DFT results

Calculations on N on O's site next to Sr on Hf's site in monoclinic HfO2 (space group P21/c) (charge +2, spin 1/2, on the O site with 3 Hf at a mean 2.08 Å, about C1 symmetry, nucleus: Hf with 7 O at 2.02 to 2.24 Å and 1 N at 2.56 Å, 2.56 Å from the atom with the most spin) with DD-PBE0 on HSE06 geometries (remark: the isotropic part lacks core polarization) yield an isotropic ¹⁷⁷Hf hyperfine coupling a of 14.2 MHz and an axial ¹⁷⁷Hf hyperfine coupling b (A∥ = a + 2b) of 0.93 MHz.